Calculated properties

Crystal, System, Method, Remark, Direct multiphonon capture cross-section at 300 K (electron capture at charge +2) [cm²]
monoclinic Ga2O3, "Se_O, 3-fold Ga-coordinated O site, mean distance 1.91 Å, total magnetic moment 0 μB for q = +2 and 1 μB for q = +1", r2SCAN + one-dimensional multiphonon theory with HSE06 coupling, "a lower electronic state was found; one charge is never the lowest (negative U); one vibration describes it poorly; from an extrapolated curve; other routes probably dominate; such values missed their lab check badly, and real capture can be far faster", 7.3e-15